First-principles data

formula	space group	case	functional	remark	result
Sc4RuCu	P4/mmm	-	r²SCAN	-	width of hyperbolic range 0.00 eV; mean interband ε2 from 800 to 2500 nm 39
Mg3TcN4	Pmn21	-	HSE06	-	calculated band gap 1.03 eV
BaPd$_3$As	P4/nmm, #129	-	r²SCAN	-	interband ε2 (3 eV) 11; interband ε2 (5 eV) 5.4
CsCl-type MnZn	-	-	r²SCAN	metallic, and in good metals electrons carry most of the heat	bulk over shear modulus 2.51; longitudinal sound speed 4.51 km/s; transverse sound speed 2.30 km/s; mean sound speed 2.58 km/s; Debye temperature 318 K; minimum lattice thermal conductivity 0.87 W/(m K)
Ba2In3Ga4Sn	P-4m2	-	r²SCAN	-	reflectance (450 nm) 63 %; reflectance (550 nm) 60 %; reflectance (633 nm) 58 %; reflectance (650 nm) 58 %
Cs$_4$SnS$_4$	P4$_2$/nmc, #137	-	r2SCAN+rVV10	-	hole mass (in the ab plane) 3.0 m_e; hole mass (along c) 2.5 m_e
iron dititanate	C2/c, #15	-	HSE06	-	sizes of the largest moments within atomic spheres (Fe) 3.48 μB
SrCa6Ni2	Immm	-	r²SCAN	-	volume 33.6 Å³/atom
Sr$_2$ZnIn$_3$	Cm, #8	-	r²SCAN	-	mean Bader charge (Sr) 1.33 e; mean Bader charge (Zn) -0.50 e; mean Bader charge (In) -0.72 e
Y2IrSe	R-3m	193Ir Mössbauer spectrum	r²SCAN	-	isomer shift against Ir metal (Ir) 3.23 mm/s
EuPtH$_6$	R-3m, #166	-	r²SCAN	-	electrons per atom (filled shells, Eu 5d) 1.3; band centre from the Fermi level (filled shells, Eu 5d) -5.29 eV; electrons per atom (filled shells, Eu 4f) 6.9; band centre from the Fermi level (filled shells, Eu 4f) -0.22 eV; electrons per atom (filled shells, Pt 5d) 8.7; band centre from the Fermi level (filled shells, Pt 5d) -5.80 eV
Cs$_2$Cu$_2$F$_7$	C2/m, #12	-	r²SCAN	-	mean Bader charge (Cs) 0.94 e; mean Bader charge (Cu) 1.50 e; mean Bader charge (F) -0.69 e